First-principles data

At the DFT-r2SCAN level, the B–vacancy complex in copper in Fm-3m (nearest neighbors of B: 12 Cu) shows a nearest B–Cu separation of 2.46 angstrom and a B–vacancy distance (vacancy on the nearest ideal Cu site) of 0.00 angstrom.